DFT results

With RPBE-D3//r2SCAN+rVV10, we obtain for Al(iPr)3 adsorbed on α-cristobalite SiO2(101) with 4.9 single silanols per nm² (adsorbed as the whole molecule, 0.61 per square nanometre) (remark: the same calculation in r2SCAN+rVV10 missed its lab check) an adsorption energy E_ads (negative = exothermic) of -1.16 eV.
Calculations on the aqueous cleavage of the Si-O bond of Si(OH)3-OSi(OH)3 (a cluster model of SiO2) by acid hydrolysis with H3O⁺ (4 further explicit waters, etchant at 1 mol/L, associative path) with ωB97M-V/SMD//B3LYP-D4 (remark: this method missed its lab check; a structure keeps a stray imaginary mode; probably too high, as the hydronium must stay beside the bond) yield an electronic energy change from the separated reactants to transition state 3 (hydrogen transfer) of 11.2 kJ/mol.
Calculations on the gas-phase dissociation ZnCl(StBu)⁻ → ZnCl + StBu⁻ with ωB97M-V//ωB97X-D3(BJ) (remark: not checked against measurements) yield a fragmentation energy at 0 K of 2.19 eV.
Calculations on gaseous InH(OH)⁺ (singlet, cation of: hydrido(hydroxo)indium) with ωB97X-D3(BJ) yield a harmonic frequency 1 of 6 (lowest to highest) of 470 1/cm, a harmonic frequency 2 of 6 (lowest to highest) of 483 1/cm, a harmonic frequency 3 of 6 (lowest to highest) of 703 1/cm, a harmonic frequency 4 of 6 (lowest to highest) of 807 1/cm, a harmonic frequency 5 of 6 (lowest to highest) of 2095 1/cm and a harmonic frequency 6 of 6 (lowest to highest) of 3850 1/cm.
With HSE06 on r2SCAN geometries, we obtain for an O atom (neighbours Ga at 1.88 Å (which has 5 O), Zn at 1.88 Å (3 O), In at 2.13 Å (5 O); 2.53 Å from the defect) at an O vacancy holding two H (charge +1; as two H on metals; the missing O was bonded to 2 Ga and 2 Zn; nearest metals Ga at 1.8 Å, Zn at 2.1 Å, Ga at 2.7 Å, Zn at 3.0 Å and Zn at 3.6 Å) in a-InGaZnO₄ at a low density of 5.24 g/cm³ (remark: a learned potential made the glass; the structure isn't a minimum in HSE06; this form is never the stable one in HSE06) a ¹⁷O isotropic hyperfine coupling constant of -31.0 MHz, a ¹⁷O hyperfine coupling A_xx (smallest-magnitude principal value) of 0.0 MHz, an intermediate-magnitude principal value of the ¹⁷O hyperfine tensor of 1.0 MHz and a largest-magnitude principal value of the ¹⁷O hyperfine tensor of -95.0 MHz.
With ωB97M-V/SMD//B3LYP-D4, we obtain for the transition state in the aqueous cleavage of the In-P bond of In(OH)2(H2O)-PH2 (a cluster model of InP) by water (no further explicit waters, etchant at 1 mol/L, hydrolysis; at this point: In-O forms, In-P breaks and H transfer) a Wiberg bond order between the central In and the leaving P of 0.20, a partial charge on the central In from IAO population analysis of 1.60 e, a leaving P atom charge (IAO) of -0.34 e and a Wiberg index for the partially formed In-O bond of 0.27.
Calculations on the etch step (*Br)2(*O)3AlBr → the surface without it + AlBr3(g) (AlBr3 leaving; once the site has reacted with 3 HBr) on clean α-Al₂O₃(0001) surface (1.37 nm² slab model) with HSE06-D3(BJ)//r2SCAN+rVV10 (remark: not checked against measurements; other bonds change too) yield a reaction energy ΔE with the products at infinite separation of 6.11 eV.
Calculations on an isolated neutral Re–Hg atom pair (state: lowest found, energy reference: free atoms) with scalar-relativistic r2SCAN (remark: not checked against measurements; lacks spin-orbit coupling, which matters here) yield a pair interaction energy at an interatomic distance of 1.2 Å of 135.6 eV, a pair interaction energy at an interatomic distance of 1.3 Å of 88.97 eV, a pair interaction energy at an interatomic distance of 1.4 Å of 59.33 eV, a pair interaction energy at an interatomic distance of 1.5 Å of 39.89 eV, a pair interaction energy at an interatomic distance of 1.6 Å of 26.86 eV and a pair interaction energy at an interatomic distance of 1.8 Å of 12.14 eV.
Calculations on a Ge atom (bonded to 4 O at 1.73 to 1.75 Å; 1.6 Å into the amorphous GeO2 from the interface) in a stack of model 2 of the GeO₂/Ge(001) interface with PBEsol ΔSCF on HSE06 geometries (remark: atoms' shifts narrowly missed their lab check; one small model of the interface; includes this model's interface dipole) yield a ΔBE(Ge 2p) vs. the mean in the Ge interior of 1.74 eV, an initial-state (IS) term of the Ge 2p core-level shift (CLS) with the mean line inside the Ge taken as zero of 0.16 eV and a total minus initial-state Ge 2p core-level shift (both relative to the mean line inside the Ge) of 1.58 eV.
With r²SCAN, we obtain for an O atom (bonded to 3 In and 1 Zn at 2.03 to 2.26 Å) in amorphous In-Ga-Zn oxide (In:Ga:Zn = 1:3:2) (defect-free, quenched sample 2) (remark: such values missed their lab check; a learned potential made the glass) a ¹⁷O quadrupole coupling constant (C_Q) of -1.94 MHz and an asymmetry η_Q of the quadrupole coupling tensor of 0.46.
Calculations on cleavage on the (001) plane of Ga2O3 [C2/m] (β-gallia-type structure, axes b < c < a, β = 104°, cut between atomic planes 0.71 Å apart, with O outermost on both sides) with r²SCAN (remark: not checked against measurements) yield an ideal work of separation W_sep to create two unrelaxed surfaces of 4.83 J m⁻², a theoretical cohesive strength for rigid-block separation of 34.7 GPa, a separation δ at maximum traction of 0.54 angstrom and an unrelaxed cleavage energy per broken bond of 1.41 eV.
Calculations on W on the Ti site (W_Ti) in tetragonal perovskite PbTiO₃ with HSE06 (remark: spin-orbit coupling matters here, and is left out; a less sure level; less sure for a partly filled d or f shell; the host's gap is unsure) yield a (+2/+1) CTL above the VBM of 2.33 eV, a (+2/+1) CTL below the CBM of 0.81 eV, a (+1/0) CTL above the VBM of 2.98 eV and a (+1/0) CTL below the CBM of 0.16 eV.
With LAK + Boltzmann transport with a constant mean free path, we obtain for ullmannite-type PdSbSe (r2SCAN-relaxed structure) (remark: the same calculation in r2SCAN missed its lab check; the mean Hall coefficient's sign depends on the scattering that is assumed) an ordinary Hall effect (OHE) coefficient at 295 K (weak field, negative for electrons) of 5.82 ×10⁻¹⁰ m³/C.
With LDA on r2SCAN+rVV10 geometries, we obtain for a free-standing HfO₂ slab (parent phase: polar orthorhombic Pca21, orientation: (111), cation layers: 5) (P ∥ c, OH⁻(ads) on the P+ face and H⁺(ads) on the P− face, 1 of each per 45 Å² cell) (remark: not checked against measurements) a surface energy σ (mean of both faces, relative to the crystal and free H2O at 0 K) of 1.17 J m⁻², an E − E_ref (ref.: bulk monoclinic P21/c with isolated H₂O at 0 K) of 376.5 meV per cation, a ΔE_bulk of the parent phase relative to the m-phase (P21/c) of 48.6 meV per cation and an E(products) − E(reactants) per pair of charges put on the faces when the bare slab takes up H₂O of -2.797 eV.
Calculations on aluminum-terminated CsCl-type RuAl(111) with an atomically flat, uncontaminated surface (smallest surface unit cell) with PBEsol + Boltzmann transport (remark: the same calculation in r2SCAN missed its lab check on pure metals) yield a complement of the specularity parameter, 1 - p (0 for specular scattering) of 0.688, a dρ/d(1/t) per surface in the thick-film limit of 7.90 μΩ cm nm, a surface diffuseness 1 − p of the unrelaxed structure (0 = fully specular) of 0.661 and a resistivity increase due to surface scattering times film thickness, per surface, for thick films with specularity set to zero of 11.49 μΩ cm nm.
Calculations on the aqueous cleavage of the Si-H bond of Si(OH)3-H by HF (3 further explicit waters, etchant at 1 mol/L, associative path) with r2SCAN-D4/SMD//B3LYP-D4 (remark: this method missed its lab check) yield an overall free-energy barrier ΔG‡ (25 °C, largest climb from the reactants or any earlier minimum) of 50.8 kJ/mol and a log10 k (Eyring, per bond, k in s⁻¹, 25 °C, 1 M etchant) of 3.9.